NbIrCuAl (P4/nmm) by r²SCAN => density of states within about 0.4 eV of the Fermi level 0.603 states/eV per atom, energy relative to the F-43m order 94.81 meV/atom
tetragonal TiAl2 (I41/amd), at a pressure of 15 GPa by SOGGA => density of states within about 0.4 eV of the Fermi level 0.405 states/eV per atom
Fe2IrZn (Cmmm), spins up-up-down by LDA (VWN) => density of states within about 0.4 eV of the Fermi level 1.131 states/eV per atom, spin polarisation near the Fermi level -5.85 %, largest spin moment on one atom 2.180 μB, energy relative to the parallel start 53.47 meV per Fe atom
trigonal BaLuP2O8 (P-3m1), ε_biax = +2% in the (0001) plane by optB86b-vdW => density of states within about 0.4 eV of the Fermi level 0.807 states/eV per atom
rhombohedral ZrTi6Sn4 (R-3m), ε_biax = -1% in the (0001) plane by r²SCAN => density of states within about 0.4 eV of the Fermi level 0.970 states/eV per atom, energy relative to the unstrained cell 3.229 meV/atom, mean in-plane stress, positive in tension -2.594 GPa
monoclinic Nb8Co4SnSb3 (Cm), using the Hf8Co4SnSb3 cell parameters by HSE => density of states within about 0.4 eV of the Fermi level 0.347 states/eV per atom, spin polarisation near the Fermi level 13.93 %, largest spin moment on one atom 1.943 μB
triclinic ScICl (P1), ε_biax = +0.75% in the (001) plane by SG4 (remark: doubtful: the average over energy may be far from the value at the Fermi level itself, and can even change the other way) => density of states within about 0.4 eV of the Fermi level 0.682 states/eV per atom
trigonal Ba3Fe2GeO9 (P-3m1) by HSE (remark: doubtful) => density of states within about 0.4 eV of the Fermi level 0.141 states/eV per atom
TiFeN (P4/nmm), spins up-down-up-down by r²SCAN => density of states within about 0.4 eV of the Fermi level 0.779 states/eV per atom, largest spin moment on one atom 1.938 μB
triclinic InC4Se2F2 (P-1) by rev-vdW-DF2 => density of states within about 0.4 eV of the Fermi level 0.107 states/eV per atom
Zr12Al5InN6 (P-62m) by vdW-DF2 => density of states within about 0.4 eV of the Fermi level 0.396 states/eV per atom
Hf2TiVO8 (Pmm2) by SCAN => density of states within about 0.4 eV of the Fermi level 0.123 states/eV per atom, spin polarisation near the Fermi level 99.49 %, largest spin moment on one atom 1.031 μB
tetragonal Ru12Al2Ge (I4/m) by BLYP (remark: doubtful: the average over energy may be far from the value at the Fermi level itself, and can even change the other way) => density of states within about 0.4 eV of the Fermi level 1.161 states/eV per atom
Hf2RuAl3 (P63/mmc) by rSCAN => density of states within about 0.4 eV of the Fermi level 0.671 states/eV per atom
rhombohedral Mg2Sn5S5Se2 (R3m), ε_biax = -0.8% in the (10-10) plane by LDA => density of states within about 0.4 eV of the Fermi level 0.063 states/eV per atom
rhombohedral Fe6C3N2 (R-3m), at a pressure of 4 GPa by AM05 => density of states within about 0.4 eV of the Fermi level 0.838 states/eV per atom
cubic Fe12Co3Ni (Pm-3m) by HSE => density of states within about 0.4 eV of the Fermi level 0.364 states/eV per atom, spin polarisation near the Fermi level -49.30 %, largest spin moment on one atom 3.106 μB
trigonal HfNbS4 (P-3m1), ε_[1-100] = +1.6%, uniaxial by r²SCAN+rVV10 => density of states within about 0.4 eV of the Fermi level 0.349 states/eV per atom, energy relative to the unstrained cell 2.361 meV/atom, uniaxial stress, positive in tension 2.288 GPa
trigonal Hf4TaSe5Te5 (P3m1) by rev-vdW-DF2 => density of states within about 0.4 eV of the Fermi level 0.337 states/eV per atom
Li2MnZrSe4 (P2/m), spins alternating (001) planes by SOGGA => density of states within about 0.4 eV of the Fermi level 0.215 states/eV per atom, largest spin moment on one atom 4.232 μB
TiAlSe3 (Pnma) by SOGGA => density of states within about 0.4 eV of the Fermi level 0.562 states/eV per atom, spin polarisation near the Fermi level 81.69 %, largest spin moment on one atom 0.852 μB
orthorhombic W2CoIr (Pmma) by GGA-PBEsol => density of states within about 0.4 eV of the Fermi level 0.785 states/eV per atom
tetragonal MgNi8 (I4/mmm), (001)-layered antiferromagnetic order by N12 => density of states within about 0.4 eV of the Fermi level 1.983 states/eV per atom, largest spin moment on one atom 0.000 μB
orthorhombic dicobalt nitride (Pbcn) by HSE03 => density of states within about 0.4 eV of the Fermi level 0.534 states/eV per atom
SrCaBi6 (Amm2) by rMS-RPBEl => density of states within about 0.4 eV of the Fermi level 0.484 states/eV per atom
NbW3S3Se5 (P3m1) by r²SCAN+rVV10 => density of states within about 0.4 eV of the Fermi level 0.215 states/eV per atom
trigonal Co6PtGe4 (P3m1) by PBEsol+SOC => density of states within about 0.4 eV of the Fermi level 1.085 states/eV per atom, largest spin moment on one atom 1.354 μB, largest orbital moment on one atom, in size 0.121 μB
orthorhombic WReTe4 (Pmmn) by TM => density of states within about 0.4 eV of the Fermi level 0.351 states/eV per atom
HfZrCu2Ga2 (P-6m2), -1% uniaxial strain along [0001] by r²SCAN => density of states within about 0.4 eV of the Fermi level 0.621 states/eV per atom, energy relative to the unstrained cell 0.678 meV/atom, uniaxial stress, positive in tension -0.930 GPa
Pt3Pd2In (Fddd), -3% biaxial strain in the (001) plane, other dimensions held by TASK => density of states within about 0.4 eV of the Fermi level 0.717 states/eV per atom
Mn4Fe2Pd2CoNi3 (I4mm) by LDA => density of states within about 0.4 eV of the Fermi level 1.033 states/eV per atom, spin polarisation near the Fermi level -20.56 %, largest spin moment on one atom 3.431 μB
orthorhombic Ti2Co2SiGe (Pmc21), 25% unlike-species pairs, Pmc21 ordering by BEEF-vdW => density of states within about 0.4 eV of the Fermi level 0.775 states/eV per atom